{"compound": "Ru self-diffusion along the (10-12)[1-210] symmetric tilt grain boundary in hcp Ru", "method": "RPBE", "remark": "the same calculation in r2SCAN missed its lab check", "ruthenium vacancy formation energy [eV]": 1.53, "E_f(Ru_i) [eV]": 3.72}